VPt2S5Se [P3m1] was studied in DFT-LDA, where its density of states within about 0.2 eV of the Fermi level equals 0.235 states/eV per atom, its spin polarisation near the Fermi level equals 52.69 % and its largest spin moment on one atom equals 0.992 μB.
Ti<sub>2</sub>Ge [P-62m, #189] was studied in LDA (VWN), where its density of states within about 0.2 eV of the Fermi level equals 0.634 states/eV per atom.
Sc<sub>2</sub>RuAl [Fm-3m, #225] (in the Sc<sub>2</sub>RuCo lattice) was studied in HSE03+SOC, where its density of states within about 0.2 eV of the Fermi level equals 0.443 states/eV per atom and its mean Fermi velocity equals 5.115 10⁵ m/s.
CaAg<sub>2</sub>In [Fm-3m, #225] (in the YAg<sub>2</sub>In lattice) was studied in r²SCAN, where its density of states within about 0.2 eV of the Fermi level equals 0.408 states/eV per atom, its Drude plasma energy (mean over directions) equals 6.379 eV and its resistivity times mean free path, ρλ (mean over directions) equals 11.46 10⁻¹⁶ Ω m².